First-principles data

Ga-Zn-O in the amorphous phase (Ga:Zn at. ratio 1:2), random O atom, defect-free; r2SCAN with a full core hole (remark: such values missed their lab check; a learned potential made the glass); O K-edge NEXAFS centroid variability between sites (1 SD, n = 56): 0.18 eV; normalized first moment of the O K-edge XAS (528 to 548 eV, 1 eV broadening, aligned to the measured ZnO peak), averaged across the 12 sites with bonds to 2 Ga and 1 Zn: 538.74 eV; normalized first moment of the O K-edge XAS (528 to 548 eV, 1 eV broadening, aligned to the measured ZnO peak), averaged across the 5 sites with bonds to 2 Ga and 2 Zn: 538.69 eV; normalized first moment of the O K-edge XAS (528 to 548 eV, 1 eV broadening, aligned to the measured ZnO peak), averaged across the 11 sites with bonds to 1 Ga and 2 Zn: 538.65 eV; normalized first moment of the O K-edge XAS (528 to 548 eV, 1 eV broadening, aligned to the measured ZnO peak), averaged across the 18 sites with bonds to 1 Ga and 3 Zn: 538.67 eV; mean O K-edge centroid energy for O bonded to 4 Zn (6 sites, 528–548 eV window, 1 eV broadening, calibrated against the experimental ZnO peak): 538.62 eV
one lead atom on an unsupported 1T-SnS$_{2}$ monolayer with two sulfur vacancies, one on each side, at the closest possible distance, at the transition state for passing through; r2SCAN+rVV10; distance from the sheet's mid-plane: 3.25 angstrom; QTAIM charge of Pb: 0.98 e; Pb magnetic moment (Hirshfeld): 0.00 μB; spin moment of the whole cell (N↑ − N↓): 0.0 μB; shortest Pb–S distance d$_{min}$: 2.59 angstrom; deformation energy of the sheet: 3.67 eV
Pbcn Hf$_{0.5}$Zr$_{0.5}$O$_{2}$ (111) slab in vacuum (8 cation layers), indexed on a 4.9 × 5.7 × 5.2 Å cell, Hf and Zr in alternate planes, bare; one-shot HSE06 on r2SCAN+rVV10 orbitals and geometries (remark: not checked against measurements; it may have no barrier to the lower form; only metastable; the k-mesh can miss a band edge); electron affinity χ referenced to the bulk CBM on the side with the higher vacuum level: 2.23 eV; χ (bulk CBM, lower-E$_{vac}$ side): 1.98 eV
carbon interstitial (C_i) in the vicinity of the SiO$_{2}$–4H-SiC(11$\bar{2}$0) interface, 4.6 Å into the amorphous SiO2 from interface 2, bonded to 1 O + 1 Si at charge +2, bonded to 1 O + 2 Si at charge -2; r²SCAN (remark: one site in one model; one charge is only metastable; not converged with the cell's size; the same calculation in HSE06 missed its lab check); Fermi level above the 4H-SiC VBM at which charge states -1 and -2 have equal formation energy: 3.17 eV
alpha-quartz silicon dioxide, sulfur-tin pair (SO–SnSi), net spin 0 μB at charge 0 and 1 μB at charge -1; DD-r2SCAN (remark: such values missed their lab check); vertical emission energy for radiative electron capture at charge state 0: 0.65 eV; vertical photoionization energy for electron emission from charge state -1: 4.68 eV; photon energy of vertical emission on hole capture at charge -1, if radiative: 5.90 eV; vertical photoionisation energy for hole release from charge state 0: 9.93 eV
layered hexagonal GaN co-doped with 12.5 cat% Ca and 12.5 cat% Ge, held flat, stress-free, one quasi-random Ga36Ca6Ge6N48 cell; r²SCAN (remark: not checked against measurements); total energy difference with respect to the wurtzite phase: 408.2 meV per formula unit
a-In–Ga–Zn–O with cation ratio In:Ga:Zn = 1:4:1, O atom (of those within 4 Å) whose 1s level changes most at an O vacancy (charge +2); LAK ΔSCF on r2SCAN geometries (remark: not checked against measurements; a learned potential made the glass; without the cell's charged background, about 0.2 eV higher per unit of positive charge; most sites include a lasting rearrangement of the glass); mean core-level binding-energy shift ΔE$_{B}$ of O 1s (3 sites bonded to 2 In and 2 Ga, zero at the O average of the defect-free film): 0.29 eV; mean core-level binding-energy shift ΔE$_{B}$ of O 1s (5 sites bonded to 1 In and 2 Ga, zero at the O average of the defect-free film): -0.11 eV; O 1s XPS binding-energy shift from the element's average in the defect-free film (mean over the 3 sites with a bonding environment of 1 In, 1 Ga and 1 Zn): -0.21 eV
bare alpha-Al$_{2}$O$_{3}$ (0001), surface Al atom (bonded to 3 O, and to Cl of the adsorbate; 0.4 Å above the adsorbate-free surface's top heavy atom) beside reacted WOCl4 (split into Cl2OW (on Al and O) and 2 × Cl (on Al)), coverage 0.73 per nm²; r2SCAN+rVV10 (remark: other products may be lower); d$_{min}$(Al–O): 1.70 angstrom; d$_{max}$(Al–O): 1.85 angstrom; surface–adsorbate Al–Cl bond length: 2.19 angstrom
magnesia, substitutional gold impurity at the magnesium site (AuMg), charge 0, spin 1/2, about D4h symmetry, nucleus: Mg with 6 O at 2.09 to 2.12 Å, 2.99 Å from the atom with the most spin, mean of 4 alike; PBEsol on HSE06 geometries; ²⁵Mg quadrupolar coupling constant C$_{Q}$: 1.28 MHz; spin density integrated over the atom's Voronoi cell: -0.002 electrons
NbSi2 in P6222, dissolved Ti, rich limits set by the pure elements or spontaneous vacancies, ignoring other compounds; RPBE on r2SCAN geometries (remark: the same calculation in r2SCAN missed its lab check; this route is in doubt); activation energy for Nb-vacancy-mediated diffusion at equilibrium under Nb-rich conditions, referenced to the most stable site: 8.06 eV; equilibrium activation energy Q for diffusion via Nb vacancies in the Si-rich limit, measured from its lowest-energy site: 6.48 eV
cubic Y2O3 in Ia-3, Mn migration by the interstitial mechanism, path: the lowest for long-range travel, charge +3; HSE (remark: depends on the cell's size; a rival form or path lies close; the supercell may bias an open shell's anisotropy; not checked against measurements); lowest eigenvalue of the saddle-point elastic dipole tensor relative to the orientation-averaged ground state (positive for lattice expansion): -17.2 eV; second-largest eigenvalue of the migration dipole tensor P$_{sad}$ − ⟨P$_{gs}$⟩, ground state averaged over its orientations, positive sign for dilation: -2.0 eV; maximum eigenvalue of the elastic dipole difference P$_{saddle}$ − ⟨P$_{gs}$⟩, with ⟨ ⟩ the average over orientations (positive = expansive): 7.8 eV
amorphous In-Ga-Zn oxide (In:Ga:Zn = 1:1:2), O atom (bonded to 2 In and 2 Zn; 2.89 Å from the defect) at an O vacancy holding two H (charge +2; as one H on metal and a hydroxyl; the missing O was bonded to 2 In and 2 Zn; nearest metals Zn at 1.9 Å, In at 2.2 Å, In at 2.5 Å, Zn at 2.6 Å and Ga at 3.3 Å); LAK on r2SCAN geometries (remark: such values missed their lab check; a learned potential made the glass); C_Q (e²qQ/h) of ¹⁷O: -2.42 MHz